First-principles data

HISS predicts that substitutional C on an O site near the amorphous Al2O3/amorphous In3GaZn2O8 interface (5.3 Å from interface 1 on the amorphous In3GaZn2O8 side) (remark: one site in one model; a metastable level in HSE06; the glass itself may hold the carrier; includes a wider rearrangement of the stack; the same calculation in HSE06 missed its lab check) has an ε(+5/+4) − E_VBM, a-In3GaZn2O8 of 0.51 eV.